Calculated properties

## Mo (molybdenum) (Im-3m), F interstitial at the 1/2⟨111⟩ 71° mixed dislocation, Burgers vector 1/2⟨111⟩, line along ⟨111⟩, glide plane (110), one defect per 8.1 Å of line
r2SCAN on PBEsol geometries results
remark: this method missed its lab check in other metals
binding energy to the dislocation (positive = attractive): 3.03 eV

## Si (silicon) (Fd-3m), 30° Shockley partial dislocation with an Ni interstitial, Burgers vector 1/6⟨112⟩, line along ⟨110⟩, glide plane (111), core structure: glide set, with its core atoms paired along the line, one defect per 15.4 Å of line
r²SCAN results
remark: this method missed its lab check
defect–dislocation interaction energy, attraction counted as positive, Fermi energy 0.14 eV above the valence band edge: 0.64 eV
defect–dislocation interaction energy, attraction counted as positive, Fermi energy 0.73 eV above the valence band edge: 0.64 eV

## C (carbon) (Fd-3m), B_C at the extrinsic Frank partial, Burgers vector 1/3⟨111⟩, line along ⟨110⟩, fault plane (111), core structure: 5/7 ring, with every atom fourfold, one defect per 10.1 Å of line
r²SCAN results
remark: this method missed its lab check in Si
dislocation binding energy of the defect with charge -1, positive if attractive: 1.08 eV

## Cu (copper) (Fm-3m), Ga solute substituting for Cu at the edge dislocation with Burgers vector 1/2⟨110⟩, Burgers vector 1/2⟨110⟩, line along ⟨112⟩, glide plane (111), one defect per 8.7 Å of line
PBEsol results
remark: the same calculation in r2SCAN missed its lab check
binding energy to the dislocation (positive = attractive): 0.13 eV

## GaN (gallium nitride) (P63mc), S substituting for N at a c-type threading screw dislocation (TSD), Burgers vector [0001], line along [0001], lowest core structure found, one defect per 10.4 Å of line
r²SCAN results
remark: this method missed its lab check in Si
dislocation binding energy of the defect with charge +1, positive if attractive: 1.81 eV

## SiC (silicon carbide) (P63mc), interstitial H at the Si core of the Frank partial of vacancy type, 4H polytype, Burgers vector 1/4[0001], line along ⟨11-20⟩, fault plane (0001), lowest core structure found, one defect per 12.3 Å of line
r²SCAN results
remark: this method missed its lab check in Si
dislocation binding energy of the defect with charge +1, positive if attractive: 1.85 eV
dislocation binding energy of the defect with charge 0, positive if attractive: 2.50 eV
dislocation binding energy of the defect with charge -1, positive if attractive: 1.86 eV

## GaAs (F-43m), interstitial Ni at the As core of the 90° Shockley partial, Burgers vector 1/6⟨112⟩, line along ⟨110⟩, glide plane (111), core structure: glide set, with the double-period reconstruction, one defect per 16.0 Å of line
HSE06 on r2SCAN geometries results
remark: the same calculation in r2SCAN missed its lab check in Si; includes the potential of a charged line, which depends on the cell
dislocation binding energy with the Fermi level at the middle of the band gap, positive if attractive, defect charge 0 in the bulk and -1 at the dislocation core: 1.07 eV

## W (tungsten) (Im-3m), H_i at the ⟨100⟩ edge dislocation, Burgers vector ⟨100⟩, line along ⟨011⟩, glide plane (011), one defect per 8.9 Å of line
RPBE on PBEsol geometries results
remark: the same calculation in r2SCAN missed its lab check
binding energy to the dislocation (positive = attractive): 1.22 eV

## Ge (germanium) (Fd-3m), Si_Ge at the 90° Shockley partial, Burgers vector 1/6⟨112⟩, line along ⟨110⟩, glide plane (111), core structure: glide set, with the double-period reconstruction, one defect per 16.1 Å of line
HSE06 on r2SCAN geometries results
remark: the same calculation in r2SCAN missed its lab check in Si; an electronic state is unsure
defect–dislocation interaction energy, attraction counted as positive, Fermi energy 0.04 eV above the valence band edge: 0.08 eV
defect–dislocation interaction energy, attraction counted as positive, Fermi energy 0.61 eV above the valence band edge: 0.08 eV

## Ir (iridium) (Fm-3m), substitutional Ti on the Ir site at the 1/2⟨110⟩ 60° dislocation, Burgers vector 1/2⟨110⟩, line along ⟨110⟩, glide plane (111), one defect per 8.1 Å of line
PBEsol results
remark: the same calculation in r2SCAN missed its lab check in other metals
binding energy to the dislocation (positive = attractive): 0.39 eV

## Fe (Im-3m), interstitial C at the 1/2⟨111⟩ screw dislocation, Burgers vector 1/2⟨111⟩, line along ⟨111⟩, one defect per 7.4 Å of line
RPBE results
remark: the same calculation in r2SCAN missed its lab check; functionals differ widely in iron
binding energy to the dislocation (positive = attractive): 0.57 eV

## AlN (aluminum nitride) (P63mc), Al vacancy at the threading edge (a-type) dislocation, Burgers vector 1/3⟨11-20⟩, line along [0001], glide plane (1-100), core structure: 4 ring, one defect per 10.0 Å of line
dielectric-dependent r2SCAN hybrid on r2SCAN geometries results
remark: the same calculation in r2SCAN missed its lab check in Si; may include the metastable core's own relaxation
dislocation binding energy with the Fermi level at the middle of the band gap, positive if attractive, defect charge -2 in the bulk and -1 at the dislocation core: 4.64 eV